First-principles data

HSE predicts that an interfacial Si dangling bond with two Si and one Ge neighbours at HfO2/SiO2 on Si0.75Ge0.25(001) coherently strained to Si (0.4 Å into the Si0.75Ge0.25 from interface 1, the upper (001) face of Si0.75Ge0.25 against SiO2, total charge 0, reaction: Si• + HCl → Si-Cl + H) (remark: one path at one site in one model; the released atom ends up bonded, not free; an end point may not be fully relaxed; not checked against measurements) has an activation barrier in the forward direction of 1.28 eV.
HISS predicts that an ordinary Hf-O bond in the near-interface region of a-HfO2 on a-SiO2, model 2 (0.9 Å into the amorphous HfO2 from interface 1, total charge 0, reaction: among the atoms of Hf-O + H2, a step that breaks Hf-O and H-H and forms Hf-O, Hf-H, Hf-O and O-H) (remark: one path at one site in one model; a more direct path may be much lower; may include a change elsewhere in the stack; not checked against measurements) has an activation barrier in the forward direction of 0.56 eV.
r²SCAN gives a •C≡Si_3 centre near the polar-face 4H-SiC/SiO2 interface (0.8 Å into the 4H-SiC from interface 2, the C face, (000-1), of 4H-SiC against SiO2, total charge 0, reaction: C• + H2S → C-SH + H) (remark: one path at one site in one model; the bonds that change differ from those named; not checked against measurements) an activation barrier in the forward direction of 2.32 eV.
r²SCAN gives a regular Si-O bond adjacent to the HfSiO4/Si(001) interface (0.1 Å into the Si from interface 1, the upper (001) face of Si against HfSiO4, total charge 0, reaction: among the atoms of Si-O + H2O, a step that breaks O-H and forms Si-O and O-H) (remark: one path at one site in one model; a more direct path may be much lower; not checked against measurements) an activation barrier in the forward direction of 1.74 eV and an E_a,rev of 0.51 eV.
HISS predicts that an oxygen vacancy near the a-Al2O3/β-Ga2O3(-201) interface (6.0 Å into the β-Ga2O3 from interface 2, total charge +1, reaction: H in the O vacancy → the vacancy + H on a nearby anion) (remark: one path at one site in one model; not checked against measurements) has an activation barrier in the forward direction of 2.12 eV, an E_a,rev of 0.97 eV and a ΔE = E_final − E_initial of 1.15 eV.
HISS gives normal Si-O bond near the interface of a-La2O3 on a-SiO2 (2.7 Å into the amorphous SiO2 from interface 1, total charge 0, reaction: Si-O + NH3 → Si-NH2 + H-O) (remark: one path at one site in one model; not checked against measurements) an activation barrier in the forward direction of 2.80 eV, an E_a,rev of 2.89 eV and a ΔE = E_final − E_initial of -0.09 eV.
r2SCAN+rVV10 predicts that a silicon dangling bond back-bonded to three oxygen atoms near the interface of SiO2 with Si0.5Ge0.5(001) coherently strained to Si (3.6 Å into the amorphous SiO2 from interface 2, total charge 0, reaction: Si-H + HF → Si-F + H2) (remark: one path at one site in one model; the reactants have a lower arrangement; not checked against measurements) has an activation barrier in the forward direction of 1.17 eV and a ΔE = E_final − E_initial of -1.44 eV.